r2SCAN predicts that an O atom (bonded to 1 Ga and 3 Zn; 2.89 Å from the defect) at an O vacancy holding two H (charge +2; as one H on metal and a hydroxyl; the missing O was bonded to 3 Zn; nearest metals Zn at 1.8 Å, Zn at 2.2 Å, Zn at 2.5 Å, Zn at 3.2 Å and In at 3.7 Å) in a-InGaZnO4 obtained at a quenching rate of 270 K ps⁻¹ (remark: not checked against measurements; a learned potential made the glass; without the cell's charged background, about 0.2 eV higher per unit of positive charge; with the core hole its sign may differ) has an O 1s binding energy shift in the initial-state approximation, relative to the O mean in the pristine film of 0.08 eV and an O 1s binding energy shift in the initial-state approximation, relative to the same atom without the defect of 0.18 eV.